First-principles data

amorphous InGaZnO4 generated with a cooling rate of 3 K/ps, O atom (bonded to 1 Ga and 2 Zn at 1.84 to 1.91 Å), defect-free, melt-quenched sample 4
functional: r2SCAN with semicore states
remark: such values missed their lab check; a learned potential made the glass
quadrupole coupling C_Q of ¹⁷O: 5.82 MHz